Ag2Cr2S6Sn (space group C2/m), (010) slab, 10.7 Å thick film
functional: r²SCAN
mean NN distance: 2.355 Å
separation of the film's two opposite outermost atomic planes: 9.205 Å
shortest interatomic contact: 2.274 Å

NpCl3 (space group P63/m), (0001) surface, 6.3 Å film
functional: PBEsol
mean NN distance: 2.716 Å
separation of the film's two opposite outermost atomic planes: 4.485 Å
shortest interatomic contact: 2.674 Å

MnCoNiSe3 (space group P21/m), sheet, 1 layer
functional: r2SCAN+rVV10
remark: doubtful
mean NN distance: 2.367 Å
separation of the outermost nuclei along the surface normal: 3.387 Å
a-axis length: 3.491 Å
b lattice parameter: 10.53 Å

B2PAs (space group I-42d), (110) surface, 8.2 Å film
functional: HSE06
mean NN distance: 1.950 Å
separation of the film's two opposite outermost atomic planes: 6.981 Å
shortest interatomic contact: 1.900 Å

CdHgS2 (space group R-3m), (10-10) slab, 7.1 Å thick film
functional: r²SCAN
mean NN distance: 2.366 Å
separation of the film's two opposite outermost atomic planes: 7.952 Å
shortest interatomic contact: 2.301 Å

Ge6HfNi6 (space group P6/mmm), (10-11) slab, 11.4 Å thick film
functional: r²SCAN
mean NN distance: 2.420 Å
separation of the film's two opposite outermost atomic planes: 10.17 Å
shortest interatomic contact: 2.334 Å

alpha-O3U (space group P-3m1), (10-10) slab, 9.8 Å thick film
functional: HSE06
mean NN distance: 2.111 Å
separation of the film's two opposite outermost atomic planes: 8.661 Å
shortest interatomic contact: 2.030 Å

Ga2MgN4Si (space group I-42m), (100) slab, 9.1 Å thick film
functional: r²SCAN
mean NN distance: 1.815 Å
separation of the film's two opposite outermost atomic planes: 8.760 Å
shortest interatomic contact: 1.699 Å

Nb2CN (space group Imm2), (100) surface, 6.0 Å film
functional: r²SCAN
mean NN distance: 2.107 Å
separation of the film's two opposite outermost atomic planes: 4.262 Å
shortest interatomic contact: 2.016 Å

AsCaFRh (space group P4/nmm), (101) slab, 10.8 Å thick film
functional: r²SCAN
mean NN distance: 2.356 Å
separation of the film's two opposite outermost atomic planes: 10.35 Å
shortest interatomic contact: 2.312 Å

Ge2Mo (space group P6_222), (0001) slab, 13.5 Å thick film
functional: r²SCAN
mean NN distance: 2.552 Å
separation of the film's two opposite outermost atomic planes: 11.52 Å
shortest interatomic contact: 2.471 Å

KIrF6 (space group R-3m), (11-20) surface, 3.8 Å film
functional: HSE06
mean NN distance: 1.987 Å
separation of the film's two opposite outermost atomic planes: 2.560 Å
shortest interatomic contact: 1.869 Å

PbSnTe2 (space group R3m), (11-20) slab, 8.8 Å thick film
functional: HSE06
mean NN distance: 2.963 Å
separation of the film's two opposite outermost atomic planes: 6.604 Å
shortest interatomic contact: 2.878 Å

SeZn (space group P4_2/mnm), (100) slab, 10.3 Å thick film
functional: r²SCAN
mean NN distance: 2.394 Å
separation of the film's two opposite outermost atomic planes: 8.030 Å
shortest interatomic contact: 2.336 Å

Heusler Co2SnTi, (110) slab, 4.2 Å thick film
functional: PBEsol
mean NN distance: 2.342 Å
separation of the film's two opposite outermost atomic planes: 2.663 Å
shortest interatomic contact: 2.257 Å

AuCuGaSc (space group F-43m), (110) slab, 6.7 Å thick film
functional: r²SCAN
mean NN distance: 2.665 Å
separation of the film's two opposite outermost atomic planes: 4.735 Å
shortest interatomic contact: 2.599 Å

RuTi3 (space group Fm-3m), (110) slab, 4.4 Å thick film
functional: r²SCAN
mean NN distance: 2.543 Å
separation of the film's two opposite outermost atomic planes: 2.727 Å
shortest interatomic contact: 2.454 Å

Sc2SeTe (space group P-6m2), (11-20) slab, 9.7 Å thick film
functional: r²SCAN
mean NN distance: 2.735 Å
separation of the film's two opposite outermost atomic planes: 8.519 Å
shortest interatomic contact: 2.632 Å

CoPTe (space group Pca2_1), (100) slab, 11.6 Å thick film
functional: r²SCAN
mean NN distance: 2.305 Å
separation of the film's two opposite outermost atomic planes: 10.38 Å
shortest interatomic contact: 2.133 Å

Mg3Y3Pd2Au, (10-10) film, about 13 Å thick (on the ordered crystal's own axes), with Sc for the outermost Y
functional: PBEsol
mean NN distance: 2.779 Å
separation of the outermost nuclei along the surface normal: 10.94 Å
substituent–host nearest-neighbor distance in the film: 2.676 Å

Cl2MoO2 (space group Pmc2_1), nanosheet, 2-layer stack
functional: r2SCAN+rVV10
mean NN distance: 1.949 Å
separation of the outermost nuclei along the surface normal: 12.36 Å
mean interlayer distance: 7.890 Å

NbNi2 (space group I4/mmm), (001) surface, 3.9 Å film
functional: r²SCAN
mean NN distance: 2.597 Å
separation of the film's two opposite outermost atomic planes: 2.651 Å
shortest interatomic contact: 2.597 Å

Co3Cu, slab cut parallel to the (11-20) plane, approximately 7 Å thick, {110} in cubic notation, with silver replacing the outermost copper
functional: PBEsol
mean NN distance: 2.375 Å
separation of the outermost nuclei along the surface normal: 6.757 Å
substituent–host nearest-neighbor distance in the film: 2.596 Å

BrClCuO2Sr2 (space group I4mm), (100) slab, 3.9 Å thick film
functional: r²SCAN
mean NN distance: 2.327 Å
separation of the film's two opposite outermost atomic planes: 5.424 Å
shortest interatomic contact: 1.954 Å